Simulation summary

Calculations on Sr3Bi2Se6 (R-3m) (-1.5% uniaxial strain along [1-100], other dimensions held) with MACE-MPA-0+D3(BJ) (machine-learned potential) (remark: without LO-TO splitting) yield a maximum zone-center phonon frequency (no LO-TO splitting) of 199 cm-1.

Calculations on Hf1 Ni1 Si3 Zr1 (Amm2, No. 38) with MACE-MPA-0 (machine-learned potential) (remark: without LO-TO splitting) yield a maximum zone-center phonon frequency (no LO-TO splitting) of 325 cm-1.

Calculations on In2 N4 Sc1 Y1 (Pm, No. 6) (constrained to the YIn₂GaN₄ lattice) with DFT-r2SCAN (remark: without LO-TO splitting) yield a maximum zone-center phonon frequency (no LO-TO splitting) of 666 cm-1.

Calculations on C1 O1 Ti2 (R3m, No. 160) with PET-OMAD-S (machine-learned potential) (remark: without LO-TO splitting) yield a maximum zone-center phonon frequency (no LO-TO splitting) of 721 cm-1.

Calculations on MnRuPdAl (F-43m) (on the lattice of MnRuNiAl) with DFT-HSE06 (remark: without LO-TO splitting) yield a maximum zone-center phonon frequency (no LO-TO splitting) of 326 cm-1.

With DFT-PBEsol, we obtain for Cd5 Pb1 Se6 (C2/m, No. 12) (constrained to the PbSn₅Se₆ lattice) (remark: doubtful: a control may not isolate what it is meant to, or may not be quite as described; without LO-TO splitting) a maximum zone-center phonon frequency (no LO-TO splitting) of 157 cm-1.

Calculations on Ag1 Cd1 Y2 (Fm-3m, No. 225) with DFT (LDA) (remark: without LO-TO splitting) yield a maximum zone-center phonon frequency (no LO-TO splitting) of 149 cm-1.

With DFT-r2SCAN, we obtain for Cd1 Cs1 P1 (P4/nmm, No. 129) (remark: without LO-TO splitting) a maximum zone-center phonon frequency (no LO-TO splitting) of 244 cm-1.